MgLaIr2Ge2 (space group P-3m1)
functional: SCAN
remark: doubtful: it includes the strain energy of another functional's geometry
ΔEf: -0.82 eV per atom

PtCuAl2 (space group I4/mmm)
functional: PET-OMat-S (machine-learned potential)
remark: doubtful: it relaxed to a cell whose proportions differ from the given one's by over 8%
ΔEf: -0.64 eV per atom

ZrCoCuZn (space group F-43m)
functional: DFT-HSE06
ΔEf: -0.31 eV per atom

Au2HgTe2 (space group Pmmn)
functional: DFT-HSE06
ΔEf: 0.03 eV per atom

Zr4NiCu3 (space group P4/mmm)
functional: DFT-PBEsol
ΔEf: -0.18 eV per atom

CaRu2Zn2B (space group P4/mmm)
functional: TPSS
ΔEf: -0.18 eV per atom

AlB4N4P (space group R3m)
functional: DFT-r2SCAN
ΔEf: -0.74 eV per atom

Cs4InF5 (space group I4)
functional: DFT-r2SCAN
ΔEf: -2.64 eV per atom

HfN (space group P63/mmc)
functional: DFT-HSE06
remark: doubtful: it includes the strain energy of another functional's geometry
ΔEf: -1.87 eV per atom
measured: HfN (NaCl type, Fm-3m): formation enthalpy -369.4 kJ/mol

PtRhAl2 (space group I4/mmm)
functional: RPA@r2SCAN
remark: doubtful: it includes the strain energy of another functional's geometry
ΔEf: -1.04 eV per atom

CuNiSn4 (space group R-3m)
functional: DFT-r2SCAN
ΔEf: -0.02 eV per atom

La2CuZn (space group R3m)
functional: rVV10
ΔEf: -0.18 eV per atom